DFT results

AlBiO3 (R3m), (11-20) surface, terminated by O over BiAlO, from the bulk band edges
functional: r2SCAN
IP: 6.35 eV

AgO3Ru (R-3), (01-12) surface, terminated by O over Ru
functional: r2SCAN
outward relaxation of surface O atoms relative to the slab center: 0.58 Å